Calculated properties

DFT (r2SCAN) run on AgAl5S8 in No. 216 finished: vibrational free energy at 50 K = 49 meV atom⁻¹, vibrational free energy at 100 K = 47 meV atom⁻¹, vibrational free energy at 200 K = 36 meV atom⁻¹, vibrational free energy at 298 K = 15 meV atom⁻¹, vibrational free energy at 600 K = -87 meV atom⁻¹, vibrational free energy at 1000 K = -280 meV atom⁻¹
DFT (r2SCAN) run on Ti4TaN4 in I4/m finished: vibrational free energy at 50 K = 70 meV atom⁻¹, vibrational free energy at 100 K = 69 meV atom⁻¹, vibrational free energy at 200 K = 63 meV atom⁻¹, vibrational free energy at 298 K = 49 meV atom⁻¹, vibrational free energy at 600 K = -29 meV atom⁻¹, vibrational free energy at 1000 K = -187 meV atom⁻¹
r2SCAN+rVV10 run on CsAgPSe3 in No. 14 finished: vibrational free energy at 50 K = 26 meV atom⁻¹, vibrational free energy at 100 K = 18 meV atom⁻¹, vibrational free energy at 200 K = -10 meV atom⁻¹, vibrational free energy at 298 K = -49 meV atom⁻¹, vibrational free energy at 600 K = -211 meV atom⁻¹, vibrational free energy at 1000 K = -486 meV atom⁻¹
DFT (r2SCAN) run on CaCd2 in No. 74 finished: vibrational free energy at 50 K = 18 meV atom⁻¹, vibrational free energy at 100 K = 10 meV atom⁻¹, vibrational free energy at 200 K = -19 meV atom⁻¹, vibrational free energy at 298 K = -61 meV atom⁻¹, vibrational free energy at 600 K = -232 meV atom⁻¹, vibrational free energy at 1000 K = -520 meV atom⁻¹
DFT (r2SCAN) run on C14 ZrAl2 finished: vibrational free energy at 50 K = 45 meV atom⁻¹, vibrational free energy at 100 K = 44 meV atom⁻¹, vibrational free energy at 200 K = 32 meV atom⁻¹, vibrational free energy at 298 K = 12 meV atom⁻¹, vibrational free energy at 600 K = -92 meV atom⁻¹, vibrational free energy at 1000 K = -288 meV atom⁻¹
DFT (r2SCAN) run on KBC4N4 in I41/a finished: vibrational free energy at 50 K = 110 meV atom⁻¹, vibrational free energy at 100 K = 107 meV atom⁻¹, vibrational free energy at 200 K = 94 meV atom⁻¹, vibrational free energy at 298 K = 73 meV atom⁻¹, vibrational free energy at 600 K = -21 meV atom⁻¹, vibrational free energy at 1000 K = -195 meV atom⁻¹
DFT (r2SCAN) run on Al4CON2 in No. 121 finished: vibrational free energy at 50 K = 94 meV atom⁻¹, vibrational free energy at 100 K = 93 meV atom⁻¹, vibrational free energy at 200 K = 90 meV atom⁻¹, vibrational free energy at 298 K = 81 meV atom⁻¹, vibrational free energy at 600 K = 25 meV atom⁻¹, vibrational free energy at 1000 K = -102 meV atom⁻¹
r2SCAN+U run on beta-CrPO4 finished: vibrational free energy at 50 K = 97 meV atom⁻¹, vibrational free energy at 100 K = 97 meV atom⁻¹, vibrational free energy at 200 K = 92 meV atom⁻¹, vibrational free energy at 298 K = 82 meV atom⁻¹, vibrational free energy at 600 K = 21 meV atom⁻¹, vibrational free energy at 1000 K = -111 meV atom⁻¹
DFT (r2SCAN) run on Cs2NaMn(CN)6 in No. 14 finished: vibrational free energy at 50 K = 87 meV atom⁻¹, vibrational free energy at 100 K = 83 meV atom⁻¹, vibrational free energy at 200 K = 66 meV atom⁻¹, vibrational free energy at 298 K = 41 meV atom⁻¹, vibrational free energy at 600 K = -71 meV atom⁻¹, vibrational free energy at 1000 K = -272 meV atom⁻¹
DFT (r2SCAN) run on Zr2FeNiSb2 in No. 122 finished: vibrational free energy at 50 K = 34 meV atom⁻¹, vibrational free energy at 100 K = 31 meV atom⁻¹, vibrational free energy at 200 K = 15 meV atom⁻¹, vibrational free energy at 298 K = -11 meV atom⁻¹, vibrational free energy at 600 K = -136 meV atom⁻¹, vibrational free energy at 1000 K = -360 meV atom⁻¹
r2SCAN+rVV10 run on Rb2CuVS4 in No. 70 finished: vibrational free energy at 50 K = 35 meV atom⁻¹, vibrational free energy at 100 K = 30 meV atom⁻¹, vibrational free energy at 200 K = 9 meV atom⁻¹, vibrational free energy at 298 K = -22 meV atom⁻¹, vibrational free energy at 600 K = -159 meV atom⁻¹, vibrational free energy at 1000 K = -399 meV atom⁻¹
DFT (r2SCAN) run on BaC2O2N2 in R-3c finished: vibrational free energy at 50 K = 118 meV atom⁻¹, vibrational free energy at 100 K = 116 meV atom⁻¹, vibrational free energy at 200 K = 106 meV atom⁻¹, vibrational free energy at 298 K = 91 meV atom⁻¹, vibrational free energy at 600 K = 17 meV atom⁻¹, vibrational free energy at 1000 K = -127 meV atom⁻¹
DFT (r2SCAN) run on O3-NaVS2 in R-3m finished: vibrational free energy at 50 K = 39 meV atom⁻¹, vibrational free energy at 100 K = 36 meV atom⁻¹, vibrational free energy at 200 K = 22 meV atom⁻¹, vibrational free energy at 298 K = -2 meV atom⁻¹, vibrational free energy at 600 K = -117 meV atom⁻¹, vibrational free energy at 1000 K = -329 meV atom⁻¹
r2SCAN+rVV10 run on LiAuI4 in P21/c finished: vibrational free energy at 50 K = 17 meV atom⁻¹, vibrational free energy at 100 K = 8 meV atom⁻¹, vibrational free energy at 200 K = -24 meV atom⁻¹, vibrational free energy at 298 K = -68 meV atom⁻¹, vibrational free energy at 600 K = -247 meV atom⁻¹, vibrational free energy at 1000 K = -544 meV atom⁻¹
DFT (r2SCAN) run on Ca2BiVO6 in No. 36 finished: vibrational free energy at 50 K = 63 meV atom⁻¹, vibrational free energy at 100 K = 61 meV atom⁻¹, vibrational free energy at 200 K = 49 meV atom⁻¹, vibrational free energy at 298 K = 30 meV atom⁻¹, vibrational free energy at 600 K = -65 meV atom⁻¹, vibrational free energy at 1000 K = -246 meV atom⁻¹
r2SCAN+rVV10 run on Cu2ZnSnTe2Se2 in No. 5 finished: vibrational free energy at 50 K = 24 meV atom⁻¹, vibrational free energy at 100 K = 18 meV atom⁻¹, vibrational free energy at 200 K = -7 meV atom⁻¹, vibrational free energy at 298 K = -43 meV atom⁻¹, vibrational free energy at 600 K = -198 meV atom⁻¹, vibrational free energy at 1000 K = -463 meV atom⁻¹
DFT (r2SCAN) run on CeVO4Cl in No. 12 finished: vibrational free energy at 50 K = 60 meV atom⁻¹, vibrational free energy at 100 K = 57 meV atom⁻¹, vibrational free energy at 200 K = 45 meV atom⁻¹, vibrational free energy at 298 K = 24 meV atom⁻¹, vibrational free energy at 600 K = -78 meV atom⁻¹, vibrational free energy at 1000 K = -268 meV atom⁻¹
DFT (r2SCAN) run on NaHF2 in No. 166 finished: vibrational free energy at 50 K = 94 meV atom⁻¹, vibrational free energy at 100 K = 92 meV atom⁻¹, vibrational free energy at 200 K = 81 meV atom⁻¹, vibrational free energy at 298 K = 62 meV atom⁻¹, vibrational free energy at 600 K = -28 meV atom⁻¹, vibrational free energy at 1000 K = -197 meV atom⁻¹
r2SCAN+rVV10 run on Cd2TeS in No. 160 finished: vibrational free energy at 50 K = 23 meV atom⁻¹, vibrational free energy at 100 K = 15 meV atom⁻¹, vibrational free energy at 200 K = -13 meV atom⁻¹, vibrational free energy at 298 K = -52 meV atom⁻¹, vibrational free energy at 600 K = -215 meV atom⁻¹, vibrational free energy at 1000 K = -492 meV atom⁻¹
DFT (r2SCAN) run on half-Heusler HfRhSb in F-43m finished: vibrational free energy at 50 K = 28 meV atom⁻¹, vibrational free energy at 100 K = 24 meV atom⁻¹, vibrational free energy at 200 K = 5 meV atom⁻¹, vibrational free energy at 298 K = -26 meV atom⁻¹, vibrational free energy at 600 K = -164 meV atom⁻¹, vibrational free energy at 1000 K = -406 meV atom⁻¹
r2SCAN+U run on NiRhTaO6 in No. 102 finished: vibrational free energy at 50 K = 69 meV atom⁻¹, vibrational free energy at 100 K = 68 meV atom⁻¹, vibrational free energy at 200 K = 60 meV atom⁻¹, vibrational free energy at 298 K = 45 meV atom⁻¹, vibrational free energy at 600 K = -37 meV atom⁻¹, vibrational free energy at 1000 K = -201 meV atom⁻¹
r2SCAN+U run on AgCr(SO4)2 in No. 12 finished: vibrational free energy at 50 K = 91 meV atom⁻¹, vibrational free energy at 100 K = 89 meV atom⁻¹, vibrational free energy at 200 K = 79 meV atom⁻¹, vibrational free energy at 298 K = 62 meV atom⁻¹, vibrational free energy at 600 K = -19 meV atom⁻¹, vibrational free energy at 1000 K = -178 meV atom⁻¹
DFT (r2SCAN) run on SbOF3 in No. 19 finished: vibrational free energy at 50 K = 62 meV atom⁻¹, vibrational free energy at 100 K = 59 meV atom⁻¹, vibrational free energy at 200 K = 48 meV atom⁻¹, vibrational free energy at 298 K = 28 meV atom⁻¹, vibrational free energy at 600 K = -69 meV atom⁻¹, vibrational free energy at 1000 K = -253 meV atom⁻¹
r2SCAN+U run on Ca2VO3 in No. 164 finished: vibrational free energy at 50 K = 59 meV atom⁻¹, vibrational free energy at 100 K = 58 meV atom⁻¹, vibrational free energy at 200 K = 51 meV atom⁻¹, vibrational free energy at 298 K = 36 meV atom⁻¹, vibrational free energy at 600 K = -48 meV atom⁻¹, vibrational free energy at 1000 K = -216 meV atom⁻¹